crystal  symmetry  case  method  remark  surface energy [J/m²]
Ag3 Au3 Ge10 P12(11-20) slab  No. 160  -  r2SCAN+rVV10  perhaps lowered by a distortion  0.8
CuBe2BS4  Pnma  (100) surface  r2SCAN+rVV10  -  0.7
La2 Mg2 Y1(101) slab  No. 139  -  DFT (PBEsol)  -  1.0
As4 K6 Mg3 S14(310) slab  No. 199  -  r2SCAN meta-GGA  perhaps lowered by a distortion  0.5